rev-vdW-DF2//r²SCAN+rVV10 predicts that the etch step *Ti + *Br → TiBr(g) (the Ti is an adatom, and takes Br from the terrace) on Ti(0001) with 0.8 Br/nm² on the terrace (1.19 nm² surface cell) (remark: not checked against measurements; its electronic state is in doubt; r2SCAN+rVV10's magnetism here may be an artefact; the open-shell product is less sure) has a ΔE to the separated products of 4.95 eV and a product desorption energy of 4.94 eV.
HSE06 on r²SCAN geometries gives a Zn atom (with a share of the trapped electrons; neighbours O at 1.95, 1.95 and 2.02 Å; nearest metal Ga at 2.51 Å; 1.42 Å from the defect) at an O vacancy (charge 0; the missing O was bonded to 1 Ga and 3 Zn; nearest metals Zn at 1.4 Å, Ga at 1.7 Å, Zn at 1.9 Å, Zn at 2.4 Å and Zn at 3.4 Å) in non-crystalline Ga-Zn oxide of metal composition Ga:Zn = 1:2 (remark: such values missed their lab check; a learned potential made the glass) a ⁶⁷Zn NMR quadrupolar coupling parameter C_Q of 17.5 MHz and an EFG asymmetry parameter η of 0.30.
r2SCAN meta-GGA gives ZnO (P63mc) with Ce on 2.08% of the Zn sites (8.8×10²⁰ cm⁻³) (periodic array of neutral dopants, at the undoped r2SCAN lattice, site symmetry m, no spin-orbit coupling) (remark: not checked against measurements; another form is close in energy, and other methods may prefer it; the relaxation didn't fully converge) a Fermi level position above the CBM (pristine host, same electron density, compensating jellium) of 1.064 eV.
r2SCAN meta-GGA gives c-BN:Ge (F-43m) with Ge_N on 1.56% of N sites, 1.3×10²¹ cm⁻³ (regular array of uncharged dopant atoms, r2SCAN-optimized cell of the undoped host, site point group 3m, spin-orbit effects omitted) (remark: not checked against measurements; another form is close in energy, and other methods may prefer it) a ΔE_VBM (doped minus undoped, host cores aligned) of -0.174 eV, a valence-band-edge spectral weight after doping of 84 %, a Ge character at the top of the valence band of 1.4 %, a difference in valence band edge energy between spin channels (minority minus majority) of 0.022 eV, a change in CBM energy due to doping, with the host atom cores as reference of 0.012 eV and an unfolded spectral weight of the conduction band minimum of 98 %.
r²SCAN + one-dimensional multiphonon theory with HSE06 coupling gives Al on Si's site next to a vacancy of C in 4H-SiC (P63mc) (on the hexagonal site of C and the quasi-cubic site of Si, net spin 0 μB at charge +1 and 1 μB at charge 0, in a metastable form at charge +1) (remark: other routes probably dominate; such values missed their lab check badly, and real capture can be far faster) a hole-capture cross section of the 0 charge state at 300 K, direct multiphonon process of 1.4e-20 cm².
r²SCAN+rVV10 predicts that sphalerite-type AlN with Be and Si occupying 16.7% and 16.7% of the cation sublattice, respectively (fully relaxed Al32Be8Si8N48 supercell, one special quasi-random structure) has a Q_Bader(Al), mean of 2.49 e, a Q_Bader(Si), mean of 3.15 e, a Q_Bader(Be), mean of 1.73 e and a Q_Bader(N), mean of -2.48 e.
r2SCAN meta-GGA gives amorphous indium zinc oxide (1:3 In:Zn) with one O replaced by F (on a fourfold-coordinated O site with Zn (1.95, 1.99, 2.04 Å) and In (2.08 Å) neighbors in the pristine host) (remark: a learned potential made the glass; not checked against measurements; one site in one model; one of its charges may have a lower form; may include the glass's own relaxation; the ion has left its site, so it's more like an interstitial near a neutral vacancy; includes a lasting rearrangement of the glass; in a larger cell the conduction band may take its electrons) a (1+/1−) level's depth below the conduction band minimum of -1.10 eV.
rev-vdW-DF2 gives AlH(N(CH3)2)2 on Al-terminated NiAl(100) a shortest aluminum-aluminum bond from adsorbate to surface of 2.54 Å, a shortest N-Al distance (adsorbate N, surface Al) of 2.01 Å, a length of the longest Al-N bond within the adsorbed species of 2.02 Å, a length of the longest C-N bond within the adsorbed species of 1.49 Å and an intramolecular Al–H bond length of the adsorbed species of 1.61 Å.
r²SCAN molecular dynamics gives the recoil ejection of SiH2 from the surface of initially clean Si(100)-p(2×2) (asymmetric dimers) with 5.1 HBr/nm² added (one run with SiH2 recoiling as a unit at an initial 6.18 eV along the outward normal, bound to the surface by 2 Si–Si bonds, its Si starting 2.05 Å below the uppermost atom, 1.18 nm² supercell at 0 K) a height gain of the SiH2 after 139.02 fs of 3.52 Å.
HSE06 hybrid DFT predicts that an O vacancy holding one H (charge 0; as H on metal; the missing O was bonded to 1 In and 2 Ga; nearest metals Ga at 1.7 Å, Ga at 1.9 Å, In at 2.4 Å, Ga at 3.4 Å and Zn at 3.5 Å) in amorphous InGaZnO_x (In/Ga/Zn molar ratio 1/4/1) (remark: not checked against measurements; a learned potential made the glass; it may ionize in a larger cell) has a relative energy referenced to the average of the two adjacent charge states (if positive, not stable at any Fermi level) of 1.15 eV.
r²SCAN+rVV10 gives monoclinic ZrO2, space group P21/c, with Ti substituted on 12.5% of the cation sublattice (epitaxially strained to the (111) plane of the polar phase at -2% biaxial strain, in its own lowest-energy orientation, single Zr28Ti4O64 SQS) (remark: not checked against measurements; the monoclinic phase is strongly distorted) a total energy difference with respect to the Pca2_1 ferroelectric film of -6.5 meV per formula unit.
HSE06 ΔSCF predicts that an N atom (bonded to 1 N at 1.45 Å and 2 Si at 1.69 to 1.73 Å; 2.6 Å from the defect's centre; 5.2 Å into the amorphous Si3N4 from the interface) at interstitial O (charge 0; 2.9 Å into the amorphous Si3N4 from the interface) in a stack of Si3N4 with an overlayer of SiO2 (remark: atoms' shifts narrowly missed their lab check; one small model of the interface; atoms move off their sites) has a N 1s XPS peak shift toward higher binding energy from the average position inside the amorphous Si3N4 before the defect is introduced of 1.17 eV.
RPBE on rescaled r²SCAN geometries predicts that a single B atom inserted into amorphous W2N (in one cell, at the highest saddle of the easiest endless path, with nearby atoms W 2.03, W 2.11, N 2.31, W 2.41, W 2.53 Å away, without zero-point energy) (remark: not checked against measurements; a cell of the glass isn't fully settled; the settled glass's own saddles weren't calculated, which makes the barrier unsure; for H in metallic glasses such barriers are mostly above the measured ones; a learned potential made the glass) has an E_perm per atom vs. α-rhombohedral B of 1.29 eV and an E_a,diff of 2.30 eV.
ωB97M-V//ωB97X-D3(BJ) gives the abstraction Ti(CH3)Cl3(g) + OH(g) → Ti(CH2)Cl3(g) + H2O(g) (remark: this method missed its lab check on transition metals' reaction enthalpies) an enthalpy of reaction at 298 K of -74.2 kJ mol⁻¹, a Gibbs free energy of reaction at 100 °C and 1 bar of -85.8 kJ mol⁻¹, a Gibbs free energy of reaction at 200 °C and 1 bar of -88.5 kJ mol⁻¹, a Gibbs free energy of reaction at 300 °C and 1 bar of -91.2 kJ mol⁻¹ and a Gibbs free energy of reaction at 400 °C and 1 bar of -93.7 kJ mol⁻¹.
DD-PBE0 on HSE06 geometries gives the (Vac_{Al} + Ga_{Al}) complex in α-alumina (charge -1, spin 1, about C1 symmetry, nucleus: Al with 6 O at 1.89 to 1.94 Å, part of the defect, 3.74 Å from the atom with the most spin) (remark: the isotropic part lacks core polarization) an a_iso(²⁷Al) of -0.30 MHz and a b(²⁷Al) = (A_∥ − A_iso)/2 of 0.29 MHz.
LAK on r²SCAN geometries gives a Zn atom (neighbours O at 1.88, 1.93 and 2.03 Å; H at 1.66 Å; nearest metal Zn at 2.66 Å; 1.66 Å from the defect) at interstitial H (charge -1; as H on metal; nearest metals Zn at 1.7 Å, Zn at 1.8 Å, Zn at 1.9 Å, Ga at 3.5 Å and In at 3.5 Å) in amorphous In-Ga-Zn oxide (In:Ga:Zn = 2:1:3) (remark: such values missed their lab check; a learned potential made the glass; usually not the lowest form at this charge; includes a lasting rearrangement of the glass) a ⁶⁷Zn NMR quadrupolar coupling parameter C_Q of -17.9 MHz and an EFG asymmetry parameter η of 0.42.